First-principles data

compound & symmetry & case & functional & remark & result \\
\hline
α-silicon nitride & P31c & (0001) plane strained biaxially by -2.25%, remaining dimensions unchanged & DFT (PBE) & - & average in-plane stress (tensile positive) -12.98 GPa \\
Ni-Cu-Al compound NiCuAl & F-43m & - & EAM (force field) & - & lowest zone-centre optic mode frequency (negative when imaginary) 187.0 cm⁻¹ \\
Ag-Cu-Ni-Sn compound Ag3CuNi2Sn2 & Pm & +2% [001] uniaxial strain & DFT (LDA) & - & calculated bandgap energy 0.00 eV \\
Li2Ca2PAs & Pmm2 & - & DFT (PBE) & - & V/N 20.9 Å3/atom \\
silver arsenide & Pm-3m & - & DFT (PBEsol) & - & crystal density 9.723 g/cm^3; average nearest-neighbor distance 2.887 Å; lattice constant a 4.083 Å; average distance from the Ag site to its 12 nearest neighbors 2.887 Å \\
Pb2ScNbO6 & P4/mmm & - & rSCAN & doubtful & electron effective mass 0.45 m₀ \\
TlO4Cl & F-43m & +1.5% biaxial strain parallel to (110) & DFT (LDA) & doubtful & electron effective mass 0.73 m₀ \\
Ga5P3As2 & R3m & - & GFN1-xTB (tight binding) & - & V/N 23.0 Å3/atom \\
ScPb2TaO6 & Pmm2 & -1% uniaxial strain along [100] & DFT (r2SCAN) & - & lattice constant a 3.984 Å; lattice parameter b 8.148 Å; c-axis lattice parameter 4.248 Å; crystal density 8.866 g/cm^3; average nearest-neighbor distance 2.045 Å; shortest Ta–neighbor distance in the first coordination shell 1.847 Å \\
Sr2MgIrO6 (strontium magnesium iridium oxide) & Fm-3m & - & DFT (PBE) & - & formation energy from the elements -2.07 eV per atom \\
MgZrTa2O8 (magnesium zirconium tantalum oxide) & Cm & - & SevenNet-0+D3(BJ) (machine-learned potential) & - & lowest zone-centre optic mode frequency (negative when imaginary) 76.51 cm⁻¹ \\
Mg2SSe & P4/mmm & -1.5% uniaxial strain along [110] & DFT (r2SCAN) & - & harmonic average of the effective mass of holes over crystal directions 0.458 m₀; strain energy E_s 1.721 meV atom⁻¹; uniaxial stress (tension positive) -1.946 GPa \\